At the r²SCAN level, KSr2BiF8 (I4/mmm, #139) shows a 2p-projected electron count per F site in the occupied bands of 5.7 and a band center ε_2p − E_VBM of occupied F states of -2.05 eV.
According to r2SCAN+rVV10, Ag8GeTe6 (Pmn2_1, #31) has an energy offset between the first and second valence bands of 0.00 eV.
At the HSE06 level, Li4FePtO6 (C2, #5) shows a calculated electronic band gap of 0.34 eV.
At the HSE06 level, C10H5FO3 (P-1, #2) shows a calculated minimum direct band gap of 2.92 eV and a calculated electronic band gap Eg with SOC included of 2.86 eV.
According to r²SCAN, Nb4AuSnB2 (P-6m2, #187) has a lightness (L*) of 74, a redness (a*) of 1, a colour coordinate b* of -2 and a C* (CIELAB color) of 3.
At the r²SCAN level, In5Ga2 (P4/mbm, #127) shows a real dielectric function ε1(633 nm) of -46 and an absorptive part ε2 of the complex permittivity for 633 nm light of 14.
At the r²SCAN level, Ba4Al3Ge5 (P-6m2, #187) shows a wavelength of the dip in reflectivity of 690 nm and a reflectance at the dip minimum of 34 %.
According to r2SCAN+rVV10 shifted to the HSE06 gap, CsKCuBr4 (P2_1/m, #11) has an index of refraction along b at a wavelength of 589 nm of 1.44, a n(589 nm) at 37° from the a axis of 1.98 and a refractive index at 48° from [001] at a wavelength of 589 nm of 2.09.
At the r2SCAN+U+rVV10 level, Rb2CuVI6 (C2, #5) shows a magnitude of the Cu quadrupole coupling constant of 7.91 MHz, a highest-frequency Cu NQR line of 4.29 MHz, a principal EFG component Vzz at the V site of -6.21 ×10²¹ V/m², a ηQ(V) of 0.24, a magnitude of the V quadrupole coupling constant of 7.81 MHz and a highest-frequency V NQR line of 1.66 MHz.
At the r²SCAN level, IrCuZn2 (Pmmn, #59) shows an unscreened intraband plasma energy of 5.62 eV, a smallest principal value of unscreened ħω_p of 4.95 eV, a lowest plasmon excitation energy of 16.79 eV, a plasmonic FOM (−Re ε/Im ε) at 633 nm of 0.59, a solar absorptance of an opaque sample of 34 % and a visible light transmission (VLT) through a 10 nm film of 28 %.
At the r²SCAN level, LiInF4 (Pbcn, #60) shows a bulk modulus K of 73 GPa.
At the r²SCAN level, CaNiRu (Imma) shows a N(EF) of 0.79 per eV per atom.
According to r²SCAN, Pd6Ag5Bi (Immm, #71) has a principal EFG component Vzz at the Bi site of -18.8 ×10²¹ V/m², a ηQ(Bi) of 0.28, a magnitude of the Bi quadrupole coupling constant of 192 MHz and a highest-frequency Bi NQR line of 31.8 MHz.
At the r²SCAN level, Ag3Sb3O6(PO4)2 (P2_1/c, #14) shows a stiffness coefficient c46 of -12.7 GPa.
According to r2SCAN+U+rVV10, K3NaVCl6 (R-3c, #167) has a mean K Bader volume of 20.4 Å^3, a mean Na Bader volume of 9.5 Å^3, a mean V Bader volume of 11.3 Å^3 and a mean Cl Bader volume of 32.3 Å^3.
According to r²SCAN, BaAu3Al2 (Cmcm, #63) (remark: metallic, and in good metals electrons carry most of the heat) has a B/G of 2.74, a longitudinal elastic wave velocity (vl) of 3.47 km/s, a S-wave velocity VS of 1.72 km/s, an average acoustic velocity of 1.93 km/s, a Debye temperature TD of 206 K and a minimum phonon thermal conductivity of 0.49 W m⁻¹ K⁻¹.
At the r²SCAN level, ScHf7Zr2 (Cmmm, #65) shows a mean Bader charge on scandium atoms of 1.26 e, a mean Bader charge on hafnium atoms of -0.15 e and a mean Bader charge on zirconium atoms of -0.09 e.
According to r²SCAN, CaMgAgGa (F-43m, #216) has an unscreened intraband plasma energy of 5.76 eV, a lowest plasmon excitation energy of 12.10 eV, a plasmonic FOM (−Re ε/Im ε) at 633 nm of 1.0, a solar absorptance of an opaque sample of 28 %, a visible light transmission (VLT) through a 10 nm film of 31 % and an average interband dielectric loss factor ε″ over the 800–2500 nm band of 39.
At the r²SCAN level, Ru2PdZn9 (P4/mmm, #123) shows a plasma energy of 4.08 eV, a root mean square (RMS) electron velocity on the Fermi surface of 4.10 ×10⁵ m/s, a ρλ of 13.7 ×10⁻¹⁶ Ω m², a minimum plasma frequency of 3.70 eV, a largest principal value of ωp of 4.26 eV and a ρ × λ (best axis) of 12.8 ×10⁻¹⁶ Ω m².
According to HSE06, TlBe2(BO3)F2 (R32) has a calculated electronic band gap of 5.58 eV.
According to r2SCAN+rVV10, C18H48Si4Sn (R3, #146) has a calculated minimum direct band gap of 4.70 eV and a calculated electronic band gap Eg with SOC included of 4.56 eV.
According to r2SCAN+rVV10, Fr8Sb2Te (Immm, #71) has a volume of 52.8 A^3/atom.
At the r²SCAN level, La3Ga3Al2 (Cmcm, #63) shows an E_f of -0.65 eV atom⁻¹.
According to HSE06, Sr2NpZrO6 (C2/m, #12) has a calculated electronic band gap of 3.76 eV.